Simulation summary

Formula, Case, Functional, Remark, Result
S on a Co site at the Σ5 (310)[001] symmetric tilt grain boundary of CaF2-type CoSi2, "replacing Co at the most open boundary site, coverage of one solute atom per 0.89 nm²", DFT (r2SCAN), "not checked against measurements; a lower, rearranged form isn't counted; the solute relaxes over 1 Å off that site", segregation energy from substitutional solution in the CoSi2 bulk (negative when the solute is bound) -0.07 eV
substitution of Si by Ti at the coincidence interface formed by the Si-terminated (111) surface of CoSi2 and the (0001) surface of β-Si3N4, "Γ = 1/0.49 atoms/nm², 4:1 interface supercell, twisted by 0°, Si3N4 lattice strained -1.2% and -1.2%", DFT (r2SCAN), "not checked against measurements; an idealized interface, with no sites tried inside the Si3N4", solute segregation energy to the energetically preferred site from a substitutional site in bulk CoSi2 (negative if bound) -0.33 eV
Al substituting for Co at the coincidence interface of Si-terminated CoSi2(111) with N-terminated WC-type TaN(0001), "most compressed Co site, solute density 1/0.86 nm⁻², coincidence cell 7:12, twist 10.9°, ε(TaN) = -2.2%, -2.2%", DFT (r2SCAN), "not checked against measurements; an idealized interface, with no sites tried inside the TaN; a lower structure may exist; the clean interface may be only metastable", segregation energy from substitutional solution in the CoSi2 bulk (negative when the solute is bound) -0.75 eV
S substituting for Co at the coincidence interface of Si-terminated CoSi2(111) with N-terminated wurtzite AlN(000-1), "substituting for Co 1.5 Å from the interface plane, one solute atom per 1.10 nm², matched at 9:13 surface cells, rotated by 13.9°, AlN strained by 0.7% and 0.7%", DFT (r2SCAN), "not checked against measurements; an idealized interface, with no sites tried inside the AlN", segregation energy from substitutional solution in the CoSi2 bulk (negative when the solute is bound) 0.09 eV
S substituting for Co at the coincidence interface of Si-terminated CoSi2(111) with Si-terminated 3C-SiC(111), "Γ = 1/1.10 atoms/nm², 9:13 interface supercell, twisted by 13.9°, SiC lattice strained 1.5% and 1.5%", DFT-PBEsol, "not checked against measurements; an idealized interface, with no sites tried inside the SiC", solute segregation energy to the energetically preferred site from a substitutional site in bulk CoSi2 (negative if bound) -0.53 eV
S substituting for Co at the coincidence interface of Si-terminated CoSi2(111) with two sheets of graphene, "one solute atom per 1.10 nm², matched at 3:7 surface cells, rotated by 10.9°, graphene strained by 0.1% and 0.1%", RPBE+D4, "not checked against measurements; an idealized interface, with no sites tried inside the graphene; the solute relaxes over 1 Å off that site", solute segregation energy to the energetically preferred site from a substitutional site in bulk CoSi2 (negative if bound) -2.10 eV
atom of carbon in place of silicon at the coincidence boundary between (0001)-oriented titanium and the Si-terminated (111) face of CoSi2, "one solute atom per 0.86 nm², with Ti strained -2.2% and -2.2% to fit a 7:12 surface-cell match at 10.9° rotation", DFT (r2SCAN), "not checked against measurements; an idealized interface, with no sites tried inside the Ti; the partner has distorted; the host has moments that may be an artifact; the interface was relaxed in a higher electronic state; the solute relaxes over 1 Å off that site", solute segregation energy to the energetically preferred site from a substitutional site in bulk CoSi2 (negative if bound) -2.64 eV